Calculations on HfO4Sn (#18) with r2SCAN (remark: doubtful) yield a direction-averaged hole mass mh (harmonic mean) of 2.379 m_e.
Calculations on Cd2Mg3O6Zn (#8) with RPBE (remark: doubtful) yield a direction-averaged hole mass mh (harmonic mean) of 2.432 m_e.
With LDA, we obtain for Ba2ZrSnO6 (Fm-3m) (remark: doubtful) a direction-averaged hole mass mh (harmonic mean) of 1.171 m_e.
With SCAN, we obtain for KO3RbSn2 (#166) a direction-averaged hole mass mh (harmonic mean) of 0.220 m_e.
With r²SCAN+D3(BJ), we obtain for Zn2NCl (P3m1) (remark: doubtful: the gap is so narrow that the bands may be inverted) a direction-averaged hole mass mh (harmonic mean) of 0.209 m_e.
Calculations on a 2D sheet of MoO8Ta2 with r²SCAN+D3(BJ) (remark: doubtful) yield a direction-averaged hole mass mh (harmonic mean) of 4.870 m_e.
With LDA, we obtain for Cd4SSeTe4Zn2 (#5) a direction-averaged hole mass mh (harmonic mean) of 0.139 m_e, a VRH shear modulus G of 18.27 GPa, a Young's modulus (Voigt–Reuss–Hill average) of 49.25 GPa, a maximum zone-centre vibrational frequency of the computational cell of 266.0 1/cm, an enthalpy of mixing ΔH_mix from the Imm2 end members Cd2ZnSTe2 and Cd2ZnSeTe2 of -0.532 meV/atom and a VRH Poisson's ratio of 0.348.
Calculations on Al2InO6Sc (#146) with revPBE (remark: doubtful) yield a direction-averaged hole mass mh (harmonic mean) of 4.709 m_e.